First-principles data

compound, case, method, remark, initial-state core-level binding-energy shift (CLS) of Ti 2p relative to the mean for the electrode's interior sites [eV]
monoclinic HfO2(001) between Ti3AlC(001) electrodes, "model's only Ti atom bonded to three Al, one C, one Hf and one O in the electrode in a stack", PBEsol on r2SCAN geometries, atoms' shifts narrowly missed their lab check; one small model of the interface; the stack's own moments are left out, 0.41